DFT results

We ran GGA-PBEsol on BaGaAl3 intermetallic (I4mm) and found that its density is 4.29 g/cm³ and its states at Fermi level is 0.27 per eV per atom.
When quaternary Heusler MnFeCoSi is calculated with r²SCAN, the volume is 10.8 Å³ per atom.